formula & system & theory & remark & C-H bond distance [angstrom] & carbon–carbon bond length [angstrom] & height relative to the topmost heavy atom of the surface before adsorption [angstrom] \\
\hline
amorphous SiO2 with 4.1 OH per nm² & C atom (in C4H10OSi; bonded to 3 H and C) of the adsorbed product of the step O-H* + O-Si(nPr)(OMe)2* → (O)2Si(nPr)(OMe)* + MeOH (earlier: Si(nPr)(OMe)3 binds at O-H and loses OMe as MeOH), coverage 0.69 per nm² & r2SCAN+rVV10 & one small patch, and a learned potential made the glass; the surface is metastable, as it has a lower form; the product may have lower forms & 1.09 & 1.52 & 4.3 \\
Mo(110) surface with a 1/2 ML (2×1) oxygen overlayer in threefold sites & C atom (in C4H10Ga; bonded to 3 H and C; one of 2 alike) of reacted GaEt3 (split into C4H10Ga (on O) and C2H5 (on Mo)), surface coverage 0.89 nm⁻² & r2SCAN+rVV10 & other products may be lower & 1.09 & 1.53 & 3.0 \\